First-principles data

Task: estimate the GGA-PBE result for GeO8Ti2Zr (P-4m2, no. 115) (constrained to the HfZrTi2O8 lattice).
Answer: calculated Eg (direct) 1.475 eV

Task: estimate the DFT-LDA result for S10Ta3V (Pm, no. 6).
Answer: calculated energy band gap 0.00 eV

Q: What does r²SCAN give for omega-phase titanium (biaxial ε∥ = +3%, (10-10) plane) (remark: without LO-TO splitting)?
A: The highest Γ-point phonon frequency is 220 cm^-1.

Task: estimate the GGA-PBEsol result for ordered LiTa0.5Nb0.5O3 (P4/m, no. 83).
Answer: conduction-band effective mass 0.45 m_0

Task: estimate the PBEsol+D3(BJ) result for α-stannous oxide (P4/nmm, no. 129).
Answer: DOS near EF (about ±0.2 eV) 0.055 states/eV per atom

Q: What does GGA-PBE give for PdNi3Si8 (Cmmm)?
A: The volume is 14.2 A^3/atom.

Q: What does GGA-PBEsol give for α-chromium metal?
A: The lattice parameter a is 2.817 Å, the density is 7.724 g/cm³ and the average nearest-neighbor distance is 2.440 Å.
Experimentally, it has a = 2.88 Å and a density of 7.19 g/cm³ (at STP).

Task: estimate the GGA-PBEsol result for AuC2N2Na (R-3, no. 148) (remark: doubtful).
Answer: mh* (harmonic average over directions) 0.325 m_0